Computed values

Within optB88-vdW//r2SCAN+rVV10, the reaction MoO2Cl2 → MoO2Cl* + Cl* at a full inhibitor layer of 3-hexyne (bound by hexyne → C6H9* + ½ H2; 2.7 per nm²) on Cu(111) (clean surface) (1.48 nm² cell) (remark: not checked against measurements) is found to have a ΔETS (vs. separated reactants) of -0.95 eV, a shift of the transition-state energy by the inhibitor, inhibited less uninhibited surface, each at its best site of -0.15 eV and a reaction energy from the separated reactants to the adsorbed products of -0.93 eV.